ordered PtSe₀.₅S₀.₅ (space group P-4m2), (110) surface plane
functional: RPBE
remark: on (110), C next to Pt, O to Se
barrier to splitting gaseous CO2 in RPBE: 2.235 eV

Fe₃NiAs₈ (space group P2/m)
functional: DFT-r2SCAN
remark: the magnetic order is undecided
net magnetic moment: 0.00 μB/atom